Task: estimate the DFT-PBE result for In₂AlGaP₃As (space group Pmm2, No. 25) (under 3 GPa pressure) (remark: doubtful).
Answer: static εr 13